Computed values

According to r2SCAN with independent particles and r2SCAN0's gap, Sr2AlTaO6 in P4/mmm (gap: own, wavelength: 589, thickness: 500) has a spread of the onset of absorption between polarisations of 0.03 eV, an absorption coefficient at 589 nm of 0.00 per μm, a limiting solar efficiency of a film 500 nm thick of 0.0 %, an electronic permittivity by independent particles of 3.69 and a Abbe number of 49.3.
According to r²SCAN, SiC4N4H10 in P21 has a density of 1.14 g/cm³, an energy above competing phases of 288 meV/atom and a cohesive energy of 4.18 eV/atom.
At the r2SCAN+rVV10 level, SrBiO2Cl in Cmcm shows a lattice thermal conductivity along a at 300 K by the Boltzmann equation in r2SCAN of 3.97 W/(m K), a lattice thermal conductivity along b at 300 K by the Boltzmann equation in r2SCAN of 1.34 W/(m K), a lattice thermal conductivity along c at 300 K by the Boltzmann equation in r2SCAN of 6.28 W/(m K), a free path beyond which half of the heat is carried at 300 K by the Boltzmann equation in r2SCAN of 16.3 nm, a mean lattice thermal conductivity with one isotope of each element at 300 K by the Boltzmann equation in r2SCAN of 3.88 W/(m K) and a share of the heat-carrying phonons' scattering that is by four-phonon collisions at 300 K by the Boltzmann equation in r2SCAN of 10.8 %.
At the PBEsol, with the gap widened to HSE06's level, NaNbS2 in P6_3/mmc, #194 shows an electronic permittivity with the gap widened to HSE06's of 9.7 and a static permittivity with the gap widened to HSE06's of 11.3.
According to r²SCAN, Ni3Si (trinickel silicide) in Pm-3m, #221 (spin-orbit: if heavy) has a resistivity at 300 K of a square wire 8 nm wide in r2SCAN, with any correction for spin-orbit coupling of 61.6 μΩ cm.
According to r²SCAN, the (0 0 1) surface plane of cryolite-type sodium hexafluoroindate has a surface energy of 0.5 J/m².
At the r2SCAN+rVV10 level, the (201) surface of Ba3Sn2 in P4/mbm shows a surface energy of 0.6 J/m².
At the r2SCAN+rVV10 level, Sm2Be2GeO7 in P-42_1m, #113 shows a shear modulus of 88 GPa and a Young's modulus of 224 GPa.